At the r²SCAN+U+rVV10 level, MnMoI6 in P312 shows a volume of 35.4 Å³ per atom. At the r²SCAN+rVV10 level, Cs₅SbBrCl in R3m shows a volume of 51.0 Å³ per atom. According to r2SCAN, Hf₂W₂Re₂Os in I4/mmm (treated as non-magnetic) has a volume of 16.5 Å³ per atom. At the HSE06+D3 level, BaPb₂I₃Cl₃ in P-6 shows a volume of 30.1 Å³ per atom. At the r2SCAN level, VCrFeSb3 in R3c shows a volume of 20.7 Å³ per atom. According to PBE, ErNi₂B₂ in C2/c has a volume of 12.0 Å³ per atom. At the r²SCAN+D4 level, SiCH₆ in R3 shows a volume of 11.2 Å³ per atom. According to r2SCAN, Ti₂Co₅Be₃ in R-3m has a volume of 10.2 Å³ per atom. At the r2SCAN level, europium carbodiimide (EuCN₂) in R-3m shows a volume of 16.6 Å³ per atom. According to r2SCAN, HfFe₄Sb in F-43m has a volume of 14.5 Å³ per atom. According to r²SCAN+D4, LaNbSe₂Br₅ in F222 has a volume of 34.3 Å³ per atom. According to r²SCAN+rVV10, Sr₂CoO₂Cl₂ in I4/mmm has a volume of 17.4 Å³ per atom. According to r²SCAN+rVV10, Sr₂Mg₂Bi₂O in I4/mmm (treated as non-magnetic) has a volume of 25.1 Å³ per atom. According to r2SCAN, LaNiSn₃ in I4mm has a volume of 24.1 Å³ per atom. According to r2SCAN, Ba5GeO3 in C2/c (no spin) has a volume of 29.2 Å³ per atom. According to r2SCAN, NaMnGeF7 in Pnn2 has a volume of 12.7 Å³ per atom.